Relaxed structures from a DFT study of PtCl2(CO)2 adsorbed on Si-terminated PtSi(011) (axes b < a < c) precovered with 17.7 Pt per nm²

They can include metastable forms and reference structures, such as a clean host or a free molecule. Learned potentials proposed many of the starting structures, and made any amorphous part.

A slab (C2Cl2O2Pt77Si48), relaxed in rev-vdW-DF2 with the first 48 atoms held:
131
Lattice="13.2958 0 0 -5.9615 11.8844 0 0 0 27.5" pbc="T T F"
Si 6.135 1.099 6
Si 12.101 1.52 6
Si 1.321 4.07 6
Si 7.286 4.491 6
Si -3.494 7.041 6
Si 2.472 7.462 6
Si 4.988 10.012 6
Si -2.342 10.433 6
Pt 3.877 0.831 6.859
Pt 8.06 2.352 6.859
Pt -0.938 3.802 6.859
Pt 3.245 5.323 6.859
Pt 7.544 6.773 6.859
Pt -1.569 8.294 6.859
Pt 2.729 9.744 6.859
Pt 6.912 11.265 6.859
Pt 10.164 0.376 7.21
Pt 1.167 1.826 7.21
Pt 5.35 3.347 7.21
Pt 9.648 4.797 7.21
Pt 0.535 6.318 7.21
Pt 4.834 7.768 7.21
Pt -4.279 9.289 7.21
Pt 0.019 10.739 7.21
Si 7.906 0.108 8.069
Si 10.422 2.658 8.069
Si 3.091 3.079 8.069
Si 5.607 5.629 8.069
Si -1.723 6.051 8.069
Si 0.793 8.601 8.069
Si 6.758 9.022 8.069
Si -4.021 11.572 8.069
Si 4.608 0.151 9.099
Si 7.124 2.701 9.099
Si -0.206 3.122 9.099
Si 2.31 5.672 9.099
Si 8.275 6.093 9.099
Si -2.505 8.643 9.099
Si 3.461 9.065 9.099
Si 5.977 11.615 9.099
Pt 0.567 0.984 9.958
Pt 4.866 2.433 9.958
Pt 9.049 3.955 9.958
Pt 0.051 5.405 9.958
Pt 4.234 6.926 9.958
Pt 8.533 8.376 9.958
Pt -0.58 9.897 9.958
Pt 3.719 11.347 9.958
Pt 11.149 1.967 10.186
Pt 2.168 3.439 10.218
Pt 1.519 7.901 10.243
Pt 5.821 9.382 10.232
Pt 6.946 0.444 10.251
Pt 6.353 4.946 10.29
Pt -2.693 6.393 10.26
Pt -3.277 10.882 10.26
Si 8.84 1.719 11.118
Si -1.949 4.25 11.079
Si -0.764 7.637 11.133
Si 1.76 10.2 11.122
Si 2.966 1.255 11.153
Si 4.122 4.631 11.185
Si 6.583 7.223 11.189
Si 7.785 10.542 11.181
Si 0.774 4.632 12.2
Si -0.472 1.047 12.285
Si 5.551 1.702 12.254
Si 8.026 4.258 12.316
Si 3.197 7.144 12.298
Si 9.187 7.593 12.271
Si -1.54 10.177 12.268
Si 4.44 10.658 12.425
Pt 1.46 2.351 12.675
Pt 10.498 1.179 12.761
Pt 5.149 8.378 12.794
Pt 0.822 6.998 12.876
Pt 10.03 5.425 13
Pt -3.835 9.882 13.004
Pt 0.415 11.377 13.009
Pt 5.689 3.991 13.095
Pt -1.178 3.524 13.152
Pt 2.992 4.919 13.217
Pt 2.46 9.436 13.224
Pt 3.679 0.513 13.33
Pt 7.829 1.992 13.292
Pt -1.804 7.915 13.283
Pt 6.817 10.694 13.342
Pt 7.286 6.481 13.355
Si 9.863 3.127 14.265
Si -1.007 5.722 14.266
Si 0.165 9.155 14.274
Si 8.066 8.6 14.644
Si 2.381 11.754 14.612
Pt -0.117 1.303 14.75
Si 4.404 2.558 14.674
Si -4.185 11.74 14.673
Pt 3.585 7.212 14.827
Si 5.48 5.755 14.917
Pt 4.824 11.534 14.985
Pt 2.106 3.077 15.182
Pt 1.315 5.653 15.308
Pt 5.87 8.903 15.426
Pt 6.289 1.442 15.709
Pt -3.518 7.487 15.845
Pt -0.478 3.825 15.875
Pt 10.283 4.858 15.94
Pt 3.207 9.672 15.91
Pt 10.893 2.072 16.149
Pt 7.806 5.76 16.075
Pt 1.113 8.094 16.145
Pt -1.411 9.095 16.105
Pt 0.685 10.744 16.114
Pt -1.797 11.716 16.107
Pt 8.394 3.053 16.159
Pt -3.922 10.087 16.336
Pt 5.97 3.949 16.414
Pt -1.002 6.487 16.436
Pt 3.551 4.953 16.471
Pt 8.791 0.497 16.826
Pt 1.792 0.893 16.793
Pt 6.857 11.386 16.753
Pt 3.976 2.34 17.018
Pt 5.508 6.624 17.146
Pt 7.533 8.39 17.423
Pt 5.304 9.715 18.212
Cl 4.091 7.727 18.729
C 6.586 11.179 18.677
Cl 3.45 11.136 18.877
C 8.365 7.983 19.044
O 6.938 11.65 19.694
O 8.857 7.725 20.049

A slab (C2Cl2O2Pt77Si48), relaxed in rev-vdW-DF2 with the first 48 atoms held:
131
Lattice="13.2958 0 0 -5.9615 11.8844 0 0 0 27.5" pbc="T T F"
Si 6.135 1.099 6
Si 12.101 1.52 6
Si 1.321 4.07 6
Si 7.286 4.491 6
Si -3.494 7.041 6
Si 2.472 7.462 6
Si 4.988 10.012 6
Si -2.342 10.433 6
Pt 3.877 0.831 6.859
Pt 8.06 2.352 6.859
Pt -0.938 3.802 6.859
Pt 3.245 5.323 6.859
Pt 7.544 6.773 6.859
Pt -1.569 8.294 6.859
Pt 2.729 9.744 6.859
Pt 6.912 11.265 6.859
Pt 10.164 0.376 7.21
Pt 1.167 1.826 7.21
Pt 5.35 3.347 7.21
Pt 9.648 4.797 7.21
Pt 0.535 6.318 7.21
Pt 4.834 7.768 7.21
Pt -4.279 9.289 7.21
Pt 0.019 10.739 7.21
Si 7.906 0.108 8.069
Si 10.422 2.658 8.069
Si 3.091 3.079 8.069
Si 5.607 5.629 8.069
Si -1.723 6.051 8.069
Si 0.793 8.601 8.069
Si 6.758 9.022 8.069
Si -4.021 11.572 8.069
Si 4.608 0.151 9.099
Si 7.124 2.701 9.099
Si -0.206 3.122 9.099
Si 2.31 5.672 9.099
Si 8.275 6.093 9.099
Si -2.505 8.643 9.099
Si 3.461 9.065 9.099
Si 5.977 11.615 9.099
Pt 0.567 0.984 9.958
Pt 4.866 2.433 9.958
Pt 9.049 3.955 9.958
Pt 0.051 5.405 9.958
Pt 4.234 6.926 9.958
Pt 8.533 8.376 9.958
Pt -0.58 9.897 9.958
Pt 3.719 11.347 9.958
Pt 11.148 1.953 10.236
Pt 2.155 3.439 10.228
Pt -2.687 6.389 10.248
Pt 1.516 7.901 10.201
Pt 5.837 9.377 10.236
Pt 6.936 0.453 10.259
Pt 6.354 4.942 10.27
Pt -3.277 10.891 10.284
Si 8.866 1.7 11.118
Si -1.926 4.256 11.107
Si -0.787 7.657 11.119
Si 1.718 10.192 11.074
Si 2.946 1.277 11.175
Si 4.119 4.615 11.174
Si 6.622 7.201 11.164
Si 7.796 10.568 11.2
Si 4.439 10.554 12.201
Si -0.488 1.166 12.305
Si 5.56 1.688 12.271
Si 8.084 4.264 12.27
Si 0.769 4.675 12.336
Si 3.179 7.012 12.303
Si 9.209 7.685 12.27
Si -1.583 10.215 12.306
Pt 1.466 2.389 12.746
Pt 5.117 8.285 12.715
Pt 0.838 7.071 12.787
Pt 10.447 1.036 12.863
Pt 5.787 3.979 13.025
Pt 10.038 5.466 13.004
Pt 0.426 11.384 13.027
Pt 2.47 9.425 13.14
Pt -3.912 9.983 13.092
Pt -1.216 3.494 13.198
Pt 6.662 10.83 13.247
Pt 3.69 0.561 13.343
Pt 7.842 2 13.264
Pt 3.105 4.792 13.297
Pt 7.346 6.493 13.344
Pt -1.81 7.942 13.28
Si 0.191 9.117 14.243
Si 2.685 11.653 14.23
Si 9.797 3.2 14.254
Si -1.208 5.773 14.504
Si 4.491 2.695 14.681
Si 7.998 8.588 14.652
Si 5.498 5.8 14.753
Pt 3.547 7.197 14.813
Si 1.878 0.013 14.853
Pt -0.124 1.252 14.855
Pt 1.203 5.592 15.069
Pt 5.71 9.021 15.243
Pt 2.226 2.948 15.274
Pt 4.974 11.585 15.313
Pt -3.415 7.399 15.656
Pt -0.472 3.732 15.888
Pt 3.135 9.782 15.86
Pt 10.288 4.817 16.027
Pt 0.594 10.787 15.997
Pt 6.071 1.539 16.062
Pt 10.726 2.154 16.143
Pt 8.202 3.15 16.096
Pt 7.802 5.769 16.134
Pt 1.19 8.057 16.099
Pt -1.346 9.024 16.108
Pt -1.876 11.713 16.13
Pt -3.809 9.951 16.228
Pt 8.58 0.548 16.387
Pt 5.704 4.131 16.45
Pt -0.89 6.45 16.713
Pt 7.078 10.879 16.699
Pt 3.219 5.304 16.789
Pt 5.434 6.822 16.873
Pt 7.608 8.271 17.022
Pt 1.727 0.687 17.131
Pt 3.854 2.353 17.42
Pt 1.809 3.785 18.587
C 2.89 5.507 18.7
Cl 0.446 1.793 18.835
Cl -0.17 5.108 18.781
C 3.481 2.714 19.278
O 3.124 6.254 19.575
O 3.837 2.523 20.377

A slab (C2Cl2O2Pt77Si48), relaxed in rev-vdW-DF2 with the first 48 atoms held:
131
Lattice="13.2958 0 0 -5.9615 11.8844 0 0 0 27.5" pbc="T T F"
Si 6.135 1.099 6
Si 12.101 1.52 6
Si 1.321 4.07 6
Si 7.286 4.491 6
Si -3.494 7.041 6
Si 2.472 7.462 6
Si 4.988 10.012 6
Si -2.342 10.433 6
Pt 3.877 0.831 6.859
Pt 8.06 2.352 6.859
Pt -0.938 3.802 6.859
Pt 3.245 5.323 6.859
Pt 7.544 6.773 6.859
Pt -1.569 8.294 6.859
Pt 2.729 9.744 6.859
Pt 6.912 11.265 6.859
Pt 10.164 0.376 7.21
Pt 1.167 1.826 7.21
Pt 5.35 3.347 7.21
Pt 9.648 4.797 7.21
Pt 0.535 6.318 7.21
Pt 4.834 7.768 7.21
Pt -4.279 9.289 7.21
Pt 0.019 10.739 7.21
Si 7.906 0.108 8.069
Si 10.422 2.658 8.069
Si 3.091 3.079 8.069
Si 5.607 5.629 8.069
Si -1.723 6.051 8.069
Si 0.793 8.601 8.069
Si 6.758 9.022 8.069
Si -4.021 11.572 8.069
Si 4.608 0.151 9.099
Si 7.124 2.701 9.099
Si -0.206 3.122 9.099
Si 2.31 5.672 9.099
Si 8.275 6.093 9.099
Si -2.505 8.643 9.099
Si 3.461 9.065 9.099
Si 5.977 11.615 9.099
Pt 0.567 0.984 9.958
Pt 4.866 2.433 9.958
Pt 9.049 3.955 9.958
Pt 0.051 5.405 9.958
Pt 4.234 6.926 9.958
Pt 8.533 8.376 9.958
Pt -0.58 9.897 9.958
Pt 3.719 11.347 9.958
Pt 2.155 3.437 10.245
Pt -2.671 6.38 10.244
Pt 1.527 7.911 10.202
Pt 5.831 9.39 10.216
Pt 6.939 0.451 10.265
Pt 11.162 1.977 10.252
Pt 6.338 4.941 10.264
Pt -3.278 10.893 10.293
Si 8.878 1.692 11.121
Si 6.62 7.206 11.142
Si -0.75 7.639 11.109
Si 1.716 10.197 11.089
Si 2.915 1.281 11.208
Si -1.893 4.247 11.185
Si 4.101 4.608 11.212
Si 7.796 10.564 11.2
Si 8.038 4.206 12.24
Si 9.201 7.682 12.235
Si 4.451 10.598 12.206
Si -0.449 1.172 12.321
Si 5.505 1.649 12.276
Si 0.766 4.679 12.34
Si 3.228 6.978 12.297
Si -1.606 10.219 12.305
Pt 5.146 8.323 12.683
Pt 1.476 2.439 12.807
Pt 0.916 7.092 12.804
Pt 10.489 1.086 12.87
Pt 9.995 5.404 12.936
Pt 5.76 3.941 12.989
Pt 0.392 11.364 13.021
Pt -3.931 9.966 13.103
Pt -1.818 7.931 13.214
Pt 2.504 9.481 13.153
Pt 6.675 10.83 13.247
Pt 7.825 1.953 13.262
Pt 7.349 6.465 13.306
Pt 3.619 0.541 13.379
Pt -1.214 3.501 13.381
Pt 3.109 4.73 13.398
Si 0.215 9.037 14.235
Si 9.739 3.223 14.294
Si 2.656 11.662 14.263
Si -1.503 5.871 14.55
Si 8.039 8.529 14.631
Si 4.411 2.717 14.721
Pt 3.673 7.182 14.695
Pt 0.796 5.187 14.799
Si 5.565 5.73 14.759
Pt -0.206 1.3 14.882
Si 1.827 0.043 15.042
Pt 5.761 8.954 15.254
Pt 4.931 11.494 15.263
Pt 2.195 2.672 15.451
Pt -3.394 7.27 15.595
Pt 6.184 1.413 15.65
Pt 3.178 9.618 15.887
Pt 1.271 7.757 15.964
Pt 0.701 10.638 15.973
Pt -1.767 11.566 16.047
Pt 10.735 2.06 16.118
Pt 8.225 3.054 16.149
Pt 7.788 5.668 16.142
Pt -1.236 8.877 16.122
Pt 10.311 4.708 16.184
Pt -3.678 9.803 16.196
Pt 5.679 4.021 16.402
Pt 7.238 10.896 16.431
Pt 8.633 0.432 16.464
Pt 2.975 5.36 16.51
Pt -0.444 3.572 16.59
Pt -0.877 6.336 16.708
Pt 5.404 6.715 16.871
Pt 7.651 8.199 16.982
Pt 4.153 2.031 17.309
Pt 2.014 0.375 17.4
Pt 1.746 3.527 18.336
C -0.21 4.122 18.441
C 2.399 5.488 18.351
Cl 0.858 1.395 19.171
O 2.351 6.259 19.237
Cl 3.875 3.014 19.433
O -0.819 4.478 19.386

A slab (C2Cl2O2Pt77Si48), relaxed in rev-vdW-DF2 with the first 48 atoms held:
131
Lattice="13.2958 0 0 -5.9615 11.8844 0 0 0 27.5" pbc="T T F"
Si 6.135 1.099 6
Si 12.101 1.52 6
Si 1.321 4.07 6
Si 7.286 4.491 6
Si -3.494 7.041 6
Si 2.472 7.462 6
Si 4.988 10.012 6
Si -2.342 10.433 6
Pt 3.877 0.831 6.859
Pt 8.06 2.352 6.859
Pt -0.938 3.802 6.859
Pt 3.245 5.323 6.859
Pt 7.544 6.773 6.859
Pt -1.569 8.294 6.859
Pt 2.729 9.744 6.859
Pt 6.912 11.265 6.859
Pt 10.164 0.376 7.21
Pt 1.167 1.826 7.21
Pt 5.35 3.347 7.21
Pt 9.648 4.797 7.21
Pt 0.535 6.318 7.21
Pt 4.834 7.768 7.21
Pt -4.279 9.289 7.21
Pt 0.019 10.739 7.21
Si 7.906 0.108 8.069
Si 10.422 2.658 8.069
Si 3.091 3.079 8.069
Si 5.607 5.629 8.069
Si -1.723 6.051 8.069
Si 0.793 8.601 8.069
Si 6.758 9.022 8.069
Si -4.021 11.572 8.069
Si 4.608 0.151 9.099
Si 7.124 2.701 9.099
Si -0.206 3.122 9.099
Si 2.31 5.672 9.099
Si 8.275 6.093 9.099
Si -2.505 8.643 9.099
Si 3.461 9.065 9.099
Si 5.977 11.615 9.099
Pt 0.567 0.984 9.958
Pt 4.866 2.433 9.958
Pt 9.049 3.955 9.958
Pt 0.051 5.405 9.958
Pt 4.234 6.926 9.958
Pt 8.533 8.376 9.958
Pt -0.58 9.897 9.958
Pt 3.719 11.347 9.958
Pt 11.15 1.946 10.248
Pt 2.163 3.43 10.232
Pt 1.522 7.891 10.248
Pt 5.831 9.375 10.233
Pt 6.944 0.466 10.257
Pt 6.344 4.946 10.305
Pt -2.688 6.401 10.257
Pt -3.288 10.886 10.289
Si 8.881 1.699 11.138
Si -1.948 4.258 11.082
Si -0.751 7.633 11.127
Si 1.718 10.208 11.07
Si 2.935 1.273 11.16
Si 4.114 4.631 11.205
Si 6.588 7.22 11.178
Si 7.775 10.57 11.21
Si 0.783 4.634 12.207
Si 4.452 10.59 12.212
Si -0.448 1.187 12.326
Si 5.55 1.721 12.25
Si 8.021 4.285 12.285
Si 3.236 7.176 12.307
Si 9.178 7.627 12.269
Si -1.583 10.206 12.264
Pt 1.527 2.416 12.773
Pt 5.206 8.402 12.793
Pt 10.451 1.018 12.931
Pt 0.812 6.969 12.916
Pt 10.055 5.445 12.99
Pt 0.426 11.399 12.994
Pt -1.19 3.452 13.135
Pt 5.68 3.997 13.148
Pt 2.461 9.406 13.124
Pt -3.915 9.913 13.089
Pt 3.027 5.013 13.241
Pt -1.81 7.952 13.249
Pt 3.677 0.525 13.32
Pt 7.823 2.03 13.262
Pt 7.293 6.477 13.342
Pt 6.737 10.902 13.302
Si 9.816 3.264 14.213
Si 0.168 9.205 14.205
Si -0.989 5.761 14.265
Si 2.677 11.717 14.256
Si 4.389 2.511 14.657
Si 8.041 8.498 14.679
Si -4.095 11.747 14.8
Pt 0.059 1.398 14.908
Pt 3.717 7.375 14.876
Si 5.527 5.743 14.987
Pt 2.194 3.273 15.29
Pt 1.502 5.865 15.424
Pt 5.873 9.148 15.377
Pt 5.242 11.747 15.454
Pt 6.405 1.782 15.818
Pt -0.332 4.053 15.84
Pt -3.283 7.75 15.767
Pt 3.348 9.983 15.789
Pt 10.445 5.108 15.927
Pt 0.831 11.034 15.928
Pt 4.348 0.085 16.09
Pt 10.975 2.384 16.068
Pt 7.972 6.045 16.077
Pt 1.301 8.357 16.072
Pt 8.515 3.375 16.196
Pt -1.189 9.341 16.154
Pt 8.873 0.751 16.387
Pt -0.809 6.726 16.39
Pt 3.697 5.154 16.56
Pt -3.623 10.287 16.553
Pt 6.153 4.245 16.723
Pt 1.995 1.084 16.873
Pt 4.136 2.59 17.043
Pt 5.644 6.921 17.094
Pt 7.231 11.363 17.117
Pt 7.716 8.591 17.166
Cl 4.473 7.927 18.938
Pt 5.94 9.892 19.133
C 7.243 11.472 19.072
C 4.476 10.984 19.446
Cl 7.894 8.467 19.573
O 3.565 11.655 19.641
O 0.39 0.282 19.891
